Task: estimate the LAK on r²SCAN+rVV10 geometries result for Sn-doped 2H-MoTe$_2$ (P63/mmc) with 4.17% of Mo sites substituted (5.4×10²⁰ cm⁻³) (layered bulk, neutral dopants in a periodic supercell, undoped r2SCAN+rVV10 lattice parameters, without SOC) (remark: not checked against measurements; the valence band edge is ill-defined).
Answer: ΔE on doping, lowest split VBM level (minority spin) -0.125 eV, spectral weight of the lowest-energy component of the split valence band maximum in the minority-spin channel 63 %, ΔE on doping, 2nd-lowest split VBM level (minority spin) -0.022 eV and host VBM character of the second-lowest VBM-derived minority-spin level 23 %

Q: What does LAK on r²SCAN geometries give for GaP (space group F-43m) doped with 7.7×10²⁰ cm⁻³ Si occupying 3.12% of the P sublattice (periodically doped with neutral impurities, r2SCAN cell parameters from before doping, excluding SOC) (remark: not checked against measurements)?
A: The E$_v$(doped) − E$_v$(undoped) for the lowest sublevel of the split edge is -0.605 eV, the spectral weight (SW) of the lowest of the levels split from the top of the valence band is 11 %, the valence band edge shift due to doping (second split component from the bottom) is 0.175 eV and the spectral weight of the second-lowest sublevel of the split valence band edge is 88 %.

Task: estimate the DFT (r2SCAN) result for SiGe (F-43m) with Zn on 6.25% of the Si sites (1.5×10²¹ cm⁻³) (ordered alloy, periodic array of neutral dopants, at the undoped r2SCAN lattice, no spin-orbit coupling) (remark: not checked against measurements).
Answer: E$_v$(doped) − E$_v$(undoped) for the lowest sublevel of the split edge -0.813 eV, spectral weight (SW) of the lowest of the levels split from the top of the valence band 15 %, valence band edge shift due to doping (second split component from the bottom) 0.395 eV and spectral weight of the second-lowest sublevel of the split valence band edge 82 %

Q: What does TASK on r²SCAN geometries give for Si$_3$Ge (P-4m2) doped with nitrogen to 3.8×10²⁰ cm⁻³ (1.04% of the silicon sites) (ordered alloy, neutral dopants repeated periodically, site with 4 Si neighbors, r2SCAN lattice constants of the undoped host, site symmetry m (C$_s$), SOC neglected) (remark: not checked against measurements; another form is close in energy, and other methods may prefer it)?
A: The doping-induced shift of the lowest level of the split valence band edge (majority spin) is -0.044 eV, the spectral weight of the lowest majority-spin VBM-derived level is 56 %, the energy of the second-lowest majority-spin VBM-derived level relative to the undoped VBM is 0.040 eV and the majority-spin spectral weight of the second-lowest VBM sublevel is 38 %.

Q: What does TASK on r²SCAN+rVV10 geometries give for 2H-MoTe$_2$ (P63/mmc) containing 1.6×10²¹ cm⁻³ substitutional N_Te defects (6.25% of Te sites) (layered bulk, neutral dopants in a periodic supercell, undoped r2SCAN+rVV10 lattice parameters, without SOC) (remark: not checked against measurements)?
A: The E$_v$(doped) − E$_v$(undoped) for the lowest sublevel of the split edge is -0.300 eV, the spectral weight (SW) of the lowest of the levels split from the top of the valence band is 64 %, the valence band edge shift due to doping (second split component from the bottom) is 1.325 eV, the spectral weight of the second-lowest sublevel of the split valence band edge is 10 %, the ΔE on doping of the third-lowest level into which the VB edge splits is 1.750 eV and the share of spectral weight in the third-lowest sublevel of the split VBM is 11 %.

Q: What does DFT (r2SCAN) give for Zn$_2$SnO$_4$ (P$_{4122}$) with substitutional Ti_Zn on 3.12% of Zn sites, 7.7×10²⁰ /cm³ (neutral dopant in a periodic supercell, site coordinated by 6 O, undoped r2SCAN lattice parameters, without SOC) (remark: not checked against measurements)?
A: The doping-induced shift of the lowest level of the split valence band edge (majority spin) is -0.233 eV, the spectral weight of the lowest majority-spin VBM-derived level is 7 %, the energy of the second-lowest majority-spin VBM-derived level relative to the undoped VBM is -0.005 eV and the majority-spin spectral weight of the second-lowest VBM sublevel is 82 %.

Q: What does r²SCAN on r²SCAN+rVV10 geometries give for 2H-MoSe2 (P63/mmc) with Ti on 4.17% of the Mo sites (6.7×10²⁰ cm⁻³) (bulk layered crystal, periodic array of neutral dopants, at the undoped r2SCAN+rVV10 lattice, no spin-orbit coupling) (remark: not checked against measurements)?
A: The E$_v$(doped) − E$_v$(undoped) for the lowest sublevel of the split edge is -0.531 eV, the spectral weight (SW) of the lowest of the levels split from the top of the valence band is 11 %, the valence band edge shift due to doping (second split component from the bottom) is 0.126 eV and the spectral weight of the second-lowest sublevel of the split valence band edge is 87 %.

Task: estimate the HSE06 on r²SCAN geometries result for Si3Ge (P-4m2) with O on 2.08% of the Si sites (7.5×10²⁰ cm⁻³) (ordered alloy, periodic array of neutral dopants, site beside 2 Si and 2 Ge, at the undoped r2SCAN lattice, site symmetry mm2, no spin-orbit coupling) (remark: not checked against measurements).
Answer: E$_v$(doped) − E$_v$(undoped) for the lowest sublevel of the split edge -0.181 eV, spectral weight (SW) of the lowest of the levels split from the top of the valence band 75 %, valence band edge shift due to doping (second split component from the bottom) 0.769 eV and spectral weight of the second-lowest sublevel of the split valence band edge 14 %

Q: What does DFT (r2SCAN) give for GaP (F-43m) with Si on 6.25% of the P sites (1.5×10²¹ cm⁻³) (periodic array of neutral dopants, at the undoped r2SCAN lattice, no spin-orbit coupling) (remark: not checked against measurements)?
A: The E$_v$(doped) − E$_v$(undoped) for the lowest sublevel of the split edge is -0.763 eV, the spectral weight (SW) of the lowest of the levels split from the top of the valence band is 10 %, the valence band edge shift due to doping (second split component from the bottom) is 0.267 eV and the spectral weight of the second-lowest sublevel of the split valence band edge is 89 %.